DFT results

r2SCAN+D3(BJ) predicts that In2Te4S (space group C2/m, no. 12) (remark: doubtful: the cell and its end members may not have kept one structure) has a ΔH_mix relative to In2Te5 (C2/m) and In2S5 (C2/m) of 110.8 meV/atom.